With r2SCAN meta-GGA, we obtain for monoclinic Li4Cs4SeS3 in Cm a harmonic mean of the directional hole effective masses of 1.467 m_0.
Calculations on Al3InO4 in Amm2 with rSCAN yield a harmonic mean of the directional hole effective masses of 0.977 m_0.